rev-vdW-DF2 gives MoPt₂S₆ (No. 12) (lattice fixed to that of MoPt₂Se₆) a D(E) averaged from about 0.2 eV below to about 0.2 eV above EF of 0.314 states/eV per atom, a degree of spin polarisation around EF of 59.78 % and a largest single-site spin moment (m_max) of 1.503 μB. r2SCAN gives InTlH6 (Fm-3m) an E_f of 0.4 eV/atom. EAM (force field) gives Mo₁₆AgAu (No. 12) (ε_[100] = +0.8%, uniaxial) a mean atomic volume of 16 Å³ per atom. GAM predicts that W2Co3Al3 (P4mm) (on the lattice of Ti2Co3Al3) has a D(E) averaged from about 0.2 eV below to about 0.2 eV above EF of 1.028 states/eV per atom. SOGGA11 gives Ga₂CrTeO₈ (No. 65) a net spin moment of 0.2 μB per atom. PET-OMat-S (machine-learned potential) predicts that Mg₃BN₃ (No. 194) has an elastic modulus C44 of 10.66 GPa, a νH of 0.383, a longitudinal sound speed in the polycrystalline material of 7.547 km s⁻¹, a transverse elastic wave velocity in the polycrystal of 3.286 km s⁻¹ and a θD^el of 474.0 K. PET-MAD-S 1.6 (machine-learned potential) predicts that NbPt₃S₄Se₄ (No. 187) (remark: doubtful: it includes the strain energy of another functional's geometry) has an E_f of -0.2 eV/atom. mBEEF gives MgBiSeS (No. 160) a D(E) averaged from about 0.2 eV below to about 0.2 eV above EF of 0.313 states/eV per atom and a mean Fermi velocity ⟨vF⟩ of 5.701 10⁵ m/s. MACE-MPA-0 (machine-learned potential) gives ZnSnS3 (R-3) (remark: without LO-TO splitting) a highest phonon wavenumber at q = 0 (without LO–TO splitting) of 321 cm^-1. optB88-vdW predicts that La₃Te₄ (No. 166) (lattice fixed to that of La₃Se₄) has a D(E) averaged from about 0.2 eV below to about 0.2 eV above EF of 0.320 states/eV per atom. vdW-DF3-opt2 gives La₄CoAg₂ (No. 12) (8 GPa) (remark: doubtful: the average over energy may be far from the value at the Fermi level itself, and can even change the other way) a D(E) averaged from about 0.2 eV below to about 0.2 eV above EF of 0.895 states/eV per atom. HSE06 gives Pt₅SnSb (No. 123) (12 GPa) a D(E) averaged from about 0.2 eV below to about 0.2 eV above EF of 0.280 states/eV per atom.